With DFT-r2SCAN, we obtain for the point defect Feᵢ in ε-FeSi-type nickel monosilicide (remark: for that concentration alone, with the framework broken) a binding energy of one added Fe atom of -1.67 eV. Calculations on the point defect Feᵢ in As₇In₈P in F4̄3m with r²SCAN+rVV10 yield a binding energy of one added Fe atom of -2.85 eV, a volume that one added Fe atom takes up of 20.3 Å³ and a change of the cell's net moment with one Fe atom added of 2.14 μB. Calculations on the point defect Feᵢ in CdTe₂Zn in I4̄2d with r²SCAN+rVV10 (remark: may include the filling of a band) yield a binding energy of one added Fe atom of -3.09 eV. Calculations on interstitial Fe in Cd4SeS3 in Pmn21 with r²SCAN+rVV10 (remark: may include the filling of a band) yield a binding energy of one added Fe atom of -2.87 eV. With DFT-r2SCAN, we obtain for interstitial Fe in Zr3NiAs2 in Pnma a binding energy of one added Fe atom of -1.59 eV, a volume that one added Fe atom takes up of 13.2 Å³ and a change of the cell's net moment with one Fe atom added of 1.39 μB. With DFT-r2SCAN, we obtain for interstitial Fe in HfTi5C4 in C2/m a binding energy of one added Fe atom of -2.20 eV, a volume that one added Fe atom takes up of 7.3 Å³ and a change of the cell's net moment with one Fe atom added of 0.25 μB. Calculations on the point defect Feᵢ in GaN₃Ti₄ in P6₃/mmc with DFT-r2SCAN (remark: with the framework broken) yield a binding energy of one added Fe atom of -2.14 eV. With DFT-r2SCAN, we obtain for the point defect Feᵢ in CN₄Zr₅ in R3̄m a binding energy of one added Fe atom of -5.98 eV, a volume that one added Fe atom takes up of 14.8 Å³ and a change of the cell's net moment with one Fe atom added of 1.8 μB.